Computed values

Calculations on rhodium monoboride (RhB) (I41md) with BEEF-vdW yield a density of states within about 0.2 eV of the Fermi energy of 0.364 states/eV per atom, an average Fermi velocity of 3.122 10⁵ m/s, a Drude plasma energy ħω_p averaged over directions of 3.491 eV, a basal-plane Drude plasma energy ħω_p of 3.247 eV, a c-axis Drude plasma frequency of 3.933 eV and a ⟨ρλ⟩ (orientational average) of 18.52 10⁻¹⁶ Ω m².
Measurements on LaRhP (I41md) find a band gap of 0 eV (a metal, no gap). Calculations on LaRhP (I41md) with optB88-vdW yield a calculated VBM–CBM gap of 0.00 eV.
Calculations on CaNiPN (P4/nmm) with HSE yield a lowest zone-center optical phonon frequency (negative if imaginary) of 160.2 cm-1.
With PET-OMat-S (machine-learned potential), we obtain for Nb3Pt2 (I4/mmm) a ΔHf of -0.50 eV/atom.
With rVV10, we obtain for Zr2SiAsTe2 (P-4m2) (+2.25% biaxial strain in the (001) plane) a density of states within about 0.2 eV of the Fermi energy of 0.261 states/eV per atom, an energy relative to the unstrained structure of 10.88 meV atom⁻¹ and an average in-plane normal stress (+ tensile, − compressive) of 3.135 GPa.
Calculations on LaInSe2 (R3m) (on the lattice of YInSe2) with mTASK yield a calculated VBM–CBM gap of 1.33 eV.
With vdW-DF2, we obtain for KSnBrI2 (P21/m) a calculated smallest direct gap of 2.318 eV.
Calculations on copper germanide (Cu3Ge) (Pm-3m) with GGA-PBEsol yield a density of states within about 0.4 eV of the Fermi energy of 0.309 states/eV per atom.